First-principles data

According to WC, a neutral Hf-on-Sn antisite in Hf2SnSiO8 in I-4m2 (48-atom cell, from the pure elements) (remark: doubtful: it includes the strain energy of another functional's geometry) has an E_form of -6.0 eV.
At the PET-OMat-S (machine-learned potential) level, a neutral missing Zr atom in NbTiZrN3 in Imm2, orthorhombic (30-atom supercell, referenced to the pure elements) shows an E_form of 2.3 eV.
According to DFT-PBE, a neutral In-on-Sc antisite (site 2 of 4) in AlIn2Sc4N7 in R3m, rhombohedral (42-atom supercell, referenced to the pure elements) has an E_form of 4.6 eV.
According to DFT-PBE, a neutral missing Al atom in ordered In0.5Al0.5N in R3m, rhombohedral (28-atom supercell, referenced to the pure elements) has an E_form of 8.1 eV.
According to WC, neutral H in an interstitial position in spinel Ni2GeO4 (28-atom supercell, referenced to the pure elements) (remark: doubtful: it includes the strain energy of another functional's geometry) has an E_form of 1.0 eV.
At the rev-vdW-DF2 level, a neutral missing Si atom in ordered RuGe0.25Si0.75 in R3, rhombohedral (32-atom supercell, referenced to the pure elements) (remark: doubtful: it includes the strain energy of another functional's geometry) shows an E_form of 2.8 eV.
At the DFT-PBEsol level, a neutral N-on-P antisite (site 2 of 2) in In3NPAs in P3m1, trigonal (36-atom supercell, referenced to the pure elements) (remark: doubtful: it includes the strain energy of another functional's geometry) shows an E_form of 0.9 eV.
According to r2SCAN+D3(BJ), a neutral missing O atom (4-fold site) in HAlO2 in Cmc21, orthorhombic (biaxially strained by +0.8% in the (010) plane, supercell of 32 atoms, pure-element chemical potentials) (remark: doubtful: it includes the strain energy of another functional's geometry) has an E_form of 7.7 eV.
According to LAK, neutral interstitial Mg in PbMg2 in P-3m1, trigonal (27-atom simulation cell, Mg-rich chemical potentials) (remark: doubtful: it includes the strain energy of another functional's geometry) has an E_form of 1.4 eV.
At the DFT-PBE level, a neutral missing N atom (next to 1 Hf and 5 Zr) in Zr2HfN3 in I4/mmm, tetragonal (30-atom supercell, referenced to the pure elements) (remark: doubtful: it includes the strain energy of another functional's geometry) shows an E_form of 3.1 eV.
According to MACE-MPA-0+D3(BJ) (machine-learned potential), a neutral missing Se atom (site 1 of 5) in Al6Se5S in Cm, monoclinic (36-atom supercell, referenced to the pure elements) has an E_form of 2.9 eV.
At the DFT (r2SCAN) level, neutral interstitial C in Ru3LuC in Cmmm, orthorhombic (biaxially strained by +2.4% in the (110) plane (ordered-cell indices), supercell of 30 atoms, chemical potentials of the pure elements) (remark: doubtful: it includes the strain energy of another functional's geometry) shows an E_form of 0.3 eV.
At the DFT-PBEsol level, a neutral Ge interstitial in SnSiGe2 in Pmn21 (32-atom cell, from the pure elements) shows an E_form of 2.9 eV.
According to SevenNet-l3i5 (machine-learned potential), a neutral P vacancy in Ga2Al2SbPAs2 in Fmm2 (32-atom cell, from the pure elements) has an E_form of 3.0 eV.
According to PET-OMat-S (machine-learned potential), neutral interstitial Se in ordered WS0.25Se1.75 in P3m1, trigonal (36-atom supercell, referenced to the pure elements) (remark: doubtful: it includes the strain energy of another functional's geometry) has an E_form of 3.4 eV.
At the DFT-PBE level, a neutral Pd vacancy in PdNiSi2 in P21/m (32-atom cell, from the pure elements) shows an E_form of 2.2 eV.
According to DFT-PBE, a neutral missing N atom in Hf2N2O in I4/mmm, tetragonal (25-atom supercell, referenced to the pure elements) (remark: doubtful: it includes the strain energy of another functional's geometry) has an E_form of 4.5 eV.
According to DFT-PBE, a neutral Ga-on-Ag antisite in Sn2GaAgO6 in R3, rhombohedral (40-atom supercell, referenced to the pure elements) has an E_form of -1.5 eV.
At the PET-OMat-S (machine-learned potential) level, a neutral missing In atom (site 2 of 3) in Al2In3P3As2 in Cm, monoclinic (30-atom supercell, referenced to the pure elements) shows an E_form of 2.6 eV.
According to WC, a neutral missing O atom (next to 2 Hf) in ZrHfBa2O6 in P4/mmm, tetragonal (30-atom supercell, referenced to the pure elements) (remark: doubtful: it includes the strain energy of another functional's geometry) has an E_form of 7.1 eV.
At the PBE+D3 level, a neutral Al vacancy (4-fold site) in a sheet of CuAl2S4 (28-atom cell, from the pure elements) (remark: doubtful: it includes the strain energy of another functional's geometry) shows an E_form of 2.7 eV.
According to DFT-PBEsol, a neutral missing Si atom (site 3 of 3) in ordered Ge0.125Si0.875 in I-42m, tetragonal (32-atom simulation cell, Ge-rich chemical potentials) (remark: doubtful: it includes the strain energy of another functional's geometry) has an E_form of 3.4 eV.
According to DFT-PBEsol, a neutral missing Mg atom (site 2 of 2) in ordered Mg0.75Cd0.25F2 in P2/m, monoclinic (24-atom supercell, referenced to the pure elements) has an E_form of 12.9 eV.
According to DFT-PBEsol, a neutral K vacancy in KNiPS4 in P42/mnm (28-atom cell, from the pure elements) has an E_form of 3.1 eV.